## Si–N bond-breaking reaction between HF2⁻ and a cluster mimicking silicon nitride (Si(NH2)3-NHSiH3) under aqueous conditions, associative pathway, 3 additional explicit waters, etchant concentration 1 mol/L
PBE0-D3(BJ)/SMD//B3LYP-D4 results
remark: this method missed its lab check
complexation free energy at 25 °C (reactant complex minus separated reactants): 12.8 kJ/mol
Gibbs free energy of the first transition state (Si-F bond formation) relative to the separated reactants at 25 °C: 33.9 kJ/mol
ΔG of the first intermediate (adduct) vs. separated reactants at 25 °C: -21.7 kJ/mol
free energy of intermediate 2 (an adduct) with respect to the isolated reactants at 25 °C: 32.4 kJ/mol
Gibbs free energy change at 25 °C from the isolated reactants to the third transition state (transfer of hydrogen): 35.8 kJ/mol
G_rel of the 3rd intermediate (adduct, T = 25 °C, zero at isolated reactants): 10.4 kJ/mol

## Si-O cleavage by aqueous HF/H3PO4 in a SiF3-OSiH3 cluster representing SiO2, microsolvated by 3 additional H2O, c(preassociated etchant) = 1 mol/L, associative path
r²SCAN-D4/SMD//B3LYP-D4 results
remark: this method missed its lab check
complexation free energy at 25 °C (reactant complex minus separated reactants): 31.3 kJ/mol
ΔG_TS1 referenced to the separate reactants (Si–F bond making and H transfer, T = 25 °C): 25.8 kJ/mol
ΔG of the first intermediate (adduct) vs. separated reactants at 25 °C: -1.0 kJ/mol
Gibbs free energy of TS2 (Si–O bond formation) relative to the separated reactants at 25 °C: 28.4 kJ/mol
free energy of intermediate 2 (an adduct) with respect to the isolated reactants at 25 °C: 8.7 kJ/mol
G_rel of the 3rd intermediate (adduct, T = 25 °C, zero at isolated reactants): -0.6 kJ/mol

## reaction of the silicon oxynitride model cluster Si(NH2)(OH)2-OSiH3 with aqueous F⁻ to break the Si–O bond, associative pathway, 3 additional explicit waters, etchant concentration 1 mol/L
r²SCAN-D4/SMD//B3LYP-D4 results
remark: this method missed its lab check
complexation free energy at 25 °C (reactant complex minus separated reactants): 5.2 kJ/mol
Gibbs free energy of the first transition state (Si-F bond formation) relative to the separated reactants at 25 °C: 30.9 kJ/mol
Gibbs free energy of the intermediate (adduct) relative to the separated reactants at 25 °C: 19.5 kJ/mol
Gibbs free energy of TS2 (Si–O bond cleavage) relative to the separated reactants at 25 °C: 49.9 kJ/mol
ΔG of the product complex vs. separated reactants (25 °C): -0.1 kJ/mol

## H3PO4-assisted hydrolysis of the Si–N bond in the silicon nitride cluster model Si(NHSiH3)(NH2)2-NHSiH3 in aqueous solution, associative pathway, 3 additional explicit waters, etchant concentration 1 mol/L
r²SCAN-D4/SMD//B3LYP-D4 results
remark: this method missed its lab check
complexation free energy at 25 °C (reactant complex minus separated reactants): -19.7 kJ/mol
Gibbs free energy of the first transition state (Si-O bond formation) relative to the separated reactants at 25 °C: 14.6 kJ/mol
ΔG of the first intermediate (adduct) vs. separated reactants at 25 °C: -8.3 kJ/mol
free energy of the hydrogen-transfer transition state TS2 with respect to the isolated reactants at 25 °C: -5.4 kJ/mol
free energy of intermediate 2 (an adduct) with respect to the isolated reactants at 25 °C: -2.2 kJ/mol
G_rel of the 3rd intermediate (adduct, T = 25 °C, zero at isolated reactants): -58.2 kJ/mol

## Si–O bond-breaking reaction in the etching of SiO2 by aqueous HF2⁻ with NH4⁺, modeled by the SiF3-OSi(OH)3 cluster, microsolvated by 3 additional H2O, c(preassociated etchant) = 1 mol/L, associative path
PBE0-D3(BJ)/SMD//B3LYP-D4 results
remark: this method missed its lab check
complexation free energy at 25 °C (reactant complex minus separated reactants): 5.5 kJ/mol
ΔG_TS1 referenced to the separate reactants (Si–F bond making and H transfer, T = 25 °C): 15.2 kJ/mol
ΔG of the first intermediate (adduct) vs. separated reactants at 25 °C: -24.4 kJ/mol
ΔG(TS2, Si–F formation + H transfer) vs. separated reactants at 25 °C: 3.3 kJ/mol
free energy of intermediate 2 (an adduct) with respect to the isolated reactants at 25 °C: -20.8 kJ/mol
G_rel of the 3rd intermediate (adduct, T = 25 °C, zero at isolated reactants): -27.6 kJ/mol

## the aqueous cleavage of the Ge-O bond of Ge(OH)2F-OGe(OH)3 (a cluster model of GeO2) by acid hydrolysis with H3O⁺, 3 further explicit waters, etchant at 1 mol/L, associative path
ωB97M-V/SMD//B3LYP-D4 results
remark: this method missed its lab check; probably too high, as the hydronium must stay beside the bond
complexation free energy at 25 °C (reactant complex minus separated reactants): 26.5 kJ/mol
Gibbs free energy of the first transition state (Ge-O bond formation) relative to the separated reactants at 25 °C: 42.2 kJ/mol
ΔG of the first intermediate (adduct) vs. separated reactants at 25 °C: 24.5 kJ/mol
free energy of the hydrogen-transfer transition state TS2 with respect to the isolated reactants at 25 °C: 40.4 kJ/mol
free energy of intermediate 2 (an adduct) with respect to the isolated reactants at 25 °C: 38.1 kJ/mol
G_rel of the 3rd intermediate (adduct, T = 25 °C, zero at isolated reactants): 32.2 kJ/mol

## the aqueous cleavage of the Si-O bond of Si(OH)2(O⁻)-OSiH3 (a cluster model of SiO2 in an alkali) by HF, 3 further explicit waters, etchant at 1 mol/L, associative path
PBE0-D3(BJ)/SMD//B3LYP-D4 results
remark: this method missed its lab check
complexation free energy at 25 °C (reactant complex minus separated reactants): -49.6 kJ/mol
Gibbs free energy of the first transition state (Si-F bond formation) relative to the separated reactants at 25 °C: -19.6 kJ/mol
Gibbs free energy of the intermediate (adduct) relative to the separated reactants at 25 °C: -31.1 kJ/mol
Gibbs free energy of TS2 (Si–O bond cleavage) relative to the separated reactants at 25 °C: -0.3 kJ/mol
ΔG of the product complex vs. separated reactants (25 °C): -43.1 kJ/mol

## the aqueous cleavage of the Si-Si bond of SiH2(OH)-Si(GeH3)3 (a cluster model of SiGe) by HF2⁻, 3 further explicit waters, etchant at 1 mol/L, associative path
LC-ωPBE-D3(BJ)/SMD//B3LYP-D4 results
remark: this method missed its lab check
complexation free energy at 25 °C (reactant complex minus separated reactants): 28.2 kJ/mol
Gibbs free energy of the first transition state (Si-F bond formation) relative to the separated reactants at 25 °C: 61.8 kJ/mol
ΔG of the first intermediate (adduct) vs. separated reactants at 25 °C: 36.1 kJ/mol
ΔG(separated reactants → TS2) for Si–Si bond cleavage at 25 °C: 65.6 kJ/mol
free energy of intermediate 2, with the bond cleaved and a new group on the centre, relative to the isolated reactants at 25 °C: 55.8 kJ/mol
Gibbs free energy change at 25 °C from the isolated reactants to the third transition state (transfer of hydrogen): 55.1 kJ/mol

## Si-N bond breaking by HF(aq) plus H3O⁺(aq) in SiCN modeled as a Si(CH3)(NH2)2-NHSiH3 cluster, microsolvated by 3 additional H2O, c(preassociated etchant) = 1 mol/L, associative path
r²SCAN-D4/SMD//B3LYP-D4 results
remark: this method missed its lab check
complexation free energy at 25 °C (reactant complex minus separated reactants): -38.3 kJ/mol
Gibbs free energy of the first transition state (Si-F bond formation) relative to the separated reactants at 25 °C: -27.1 kJ/mol
ΔG of the first intermediate (adduct) vs. separated reactants at 25 °C: -98.8 kJ/mol
free energy of intermediate 2 (an adduct) with respect to the isolated reactants at 25 °C: -58.0 kJ/mol
G_rel of the 3rd intermediate (adduct, T = 25 °C, zero at isolated reactants): -82.0 kJ/mol
ΔG of the product complex vs. separated reactants (25 °C): -142.5 kJ/mol

## aqueous cleavage of the Si-Si bond of SiH3-SiH3 (a cluster model of silicon) by water (helped by ethylenediamine), associative pathway, 3 additional explicit waters, etchant concentration 1 mol/L
r²SCAN-D4/SMD//B3LYP-D4 results
remark: this method missed its lab check
complexation free energy at 25 °C (reactant complex minus separated reactants): 30.9 kJ/mol
ΔG_TS1 referenced to the separate reactants (Si–O bond making and H transfer, T = 25 °C): 65.6 kJ/mol
ΔG of the first intermediate (adduct) vs. separated reactants at 25 °C: 61.8 kJ/mol
ΔG(separated reactants → TS2) for Si–Si bond cleavage at 25 °C: 68.9 kJ/mol
free energy of intermediate 2, with the bond cleaved and a new group on the centre, relative to the isolated reactants at 25 °C: 48.2 kJ/mol
ΔG(INT3) vs. separated reactants (bond broken, new group on the center, 25 °C): 46.2 kJ/mol

## the aqueous cleavage of the Si-H bond of Si(OH)-H on an edge of a ten-atom cage cut from silicon and capped with H, as on a (100) face (a cluster model of silicon) by F⁻, 3 further explicit waters, etchant at 1 mol/L, associative path
ωB97M-V/C-PCM//B3LYP-D4 results
remark: this method missed its lab check
complexation free energy at 25 °C (reactant complex minus separated reactants): 20.6 kJ/mol
Gibbs free energy of the intermediate (adduct) relative to the separated reactants at 25 °C: 18.8 kJ/mol
ΔG(separated reactants → TS2) at 25 °C (2 H transfers with Si–H bond breaking): 80.0 kJ/mol
ΔG of the product complex vs. separated reactants (25 °C): -50.3 kJ/mol

## F⁻-mediated splitting of SiF3-OSiH3 (SiO2 model cluster) at its Si–O bond under aqueous conditions, associative pathway, 3 additional explicit waters, etchant concentration 1 mol/L
DLPNO-CCSD(T)/CBS//B3LYP-D4 plus ωB97M-V/SMD solvation results
remark: this method missed its lab check
complexation free energy at 25 °C (reactant complex minus separated reactants): 52.8 kJ/mol
ΔG of the first intermediate (adduct) vs. separated reactants at 25 °C: -27.1 kJ/mol
Gibbs free energy of TS2 (Si–O bond formation) relative to the separated reactants at 25 °C: -6.6 kJ/mol
free energy of intermediate 2 (an adduct) with respect to the isolated reactants at 25 °C: -17.6 kJ/mol
G(TS3, 3 H transfers) − ΣG(isolated reactants) at 25 °C: 29.0 kJ/mol
G_rel of the 3rd intermediate (adduct, T = 25 °C, zero at isolated reactants): 6.1 kJ/mol